Simulation summary

Task: estimate the SevenNet-l3i5 (machine-learned potential) result for Pb$_{2}$CGe in R3m, #160 (remark: without LO-TO splitting).
Answer: top optical phonon 399 cm-1

Q: What does PET-MAD-S 1.6 (machine-learned potential) give for TiVGeSi$_{3}$ in C2, #5 (remark: without LO-TO splitting)?
A: The top optical phonon is 436 cm-1.

Task: estimate the SevenNet-l3i5 (machine-learned potential) result for Mg$_{3}$Zn$_{2}$O$_{5}$ in C2/m, #12 (remark: without LO-TO splitting).
Answer: top optical phonon 521 cm-1

Q: What does SevenNet-0 (machine-learned potential) give for zinc metasilicate in C2/m, #12 (remark: without LO-TO splitting)?
A: The top optical phonon is 893 cm-1.

Q: What does MACE-MPA-0 (machine-learned potential) give for FeCoNi in I4mm, #107 (remark: without LO-TO splitting)?
A: The top optical phonon is 223 cm-1.

Task: estimate the MACE-MPA-0 (machine-learned potential) result for CoAgAl$_{2}$ in P4/mmm, #123 (remark: without LO-TO splitting).
Answer: top optical phonon 344 cm-1

Q: What does PET-OMat-S (machine-learned potential) give for S1 Se1 Te1 Zn3 in P3m1, No. 156 (remark: without LO-TO splitting)?
A: The top optical phonon is 289 cm-1.

Q: What does DFT-PBE give for HfNbCN in P4/mmm, #123 (remark: without LO-TO splitting)?
A: The top optical phonon is 587 cm-1.

Task: estimate the PET-OMat-S+D3(BJ) (machine-learned potential) result for In$_{5}$GaTe$_{2}$Se$_{4}$ in Cm, #8 (remark: without LO-TO splitting).
Answer: top optical phonon 244 cm-1

Q: What does MACE-MPA-0 (machine-learned potential) give for Al$_{2}$NP in R$\bar{3}$m, #166 (remark: without LO-TO splitting)?
A: The top optical phonon is 341 cm-1.

Task: estimate the PET-MAD-S 1.6+D3(BJ) (machine-learned potential) result for In4Te2SeS in Cm (remark: without LO-TO splitting).
Answer: top optical phonon 259 cm-1

Task: estimate the DFT-PBEsol result for NbMn in Cmmm (remark: without LO-TO splitting).
Answer: top optical phonon 276 cm-1

Task: estimate the PET-OMAD-S (machine-learned potential) result for ReSb$_{4}$ in P$\bar{1}$, #2 (remark: without LO-TO splitting).
Answer: top optical phonon 220 cm-1

Q: What does PET-OMat-S (machine-learned potential) give for CoPdNi in P3m1, #156 (remark: without LO-TO splitting)?
A: The top optical phonon is 271 cm-1.

Q: What does DFT-PBEsol give for SnSi2Ge3 in I-4m2 (remark: without LO-TO splitting)?
A: The top optical phonon is 386 cm-1.

Q: What does PET-OMAD-S (machine-learned potential) give for TaNbP$_{2}$ in Pc, #7 (remark: without LO-TO splitting)?
A: The top optical phonon is 397 cm-1.

Q: What does PET-OMAD-S (machine-learned potential) give for HfTiSi$_{4}$ in P2/c, #13 (remark: without LO-TO splitting)?
A: The top optical phonon is 395 cm-1.

Task: estimate the PET-OMat-S (machine-learned potential) result for MnHgTe$_{2}$ in R3m, #160 (remark: not the ground state; without LO-TO splitting).
Answer: top optical phonon 174 cm-1

Q: What does PET-MAD-S 1.6 (machine-learned potential) give for PtAuSn8 in C222 (remark: without LO-TO splitting)?
A: The top optical phonon is 138 cm-1.

Q: What does DFT-PBE give for CoAgCu2 in P4/mmm (remark: without LO-TO splitting)?
A: The top optical phonon is 235 cm-1.

Task: estimate the MACE-MPA-0+D3(BJ) (machine-learned potential) result for GeSSe in P3m1 (remark: without LO-TO splitting).
Answer: top optical phonon 323 cm-1

Q: What does PBE+D3(BJ) give for BiSbBr$_{6}$ in R3, #146 (remark: without LO-TO splitting)?
A: The top optical phonon is 180 cm-1.

Q: What does PET-OMAD-S (machine-learned potential) give for V$_{2}$TaMoC$_{4}$ in C2/m, #12 (remark: without LO-TO splitting)?
A: The top optical phonon is 722 cm-1.

Task: estimate the PET-OMat-S (machine-learned potential) result for Ag$_{2}$NiSn in P4/nmm, #129 (remark: without LO-TO splitting).
Answer: top optical phonon 187 cm-1

Task: estimate the MEAM (force field) result for Co$_{5}$Ni in P2/m, #10 (remark: without LO-TO splitting).
Answer: top optical phonon 291 cm-1

Q: What does DFT-PBEsol give for PZT 50/50 in Amm2, #38 (remark: without LO-TO splitting)?
A: The top optical phonon is 788 cm-1.

Q: What does DFT-PBE give for MgZnSe$_{2}$ in R3m, #160 (remark: without LO-TO splitting)?
A: The top optical phonon is 283 cm-1.

Task: estimate the DFT-PBE result for CoNiB2 in Amm2 (remark: without LO-TO splitting).
Answer: top optical phonon 747 cm-1

Q: What does PET-OMat-S (machine-learned potential) give for cadmium silicon arsenide in R3m, #160 (remark: without LO-TO splitting)?
A: The top optical phonon is 381 cm-1.

Q: What does PET-OMAD-S (machine-learned potential) give for Nb$_{2}$AsP in Pmm2, #25 (remark: without LO-TO splitting)?
A: The top optical phonon is 363 cm-1.

Q: What does DFT-PBE give for GaAlAsSb in R3m (remark: without LO-TO splitting)?
A: The top optical phonon is 339 cm-1.

Task: estimate the PET-OMAD-S (machine-learned potential) result for W$_{3}$GeSi$_{5}$ in Fmm2, #42 (remark: without LO-TO splitting).
Answer: top optical phonon 413 cm-1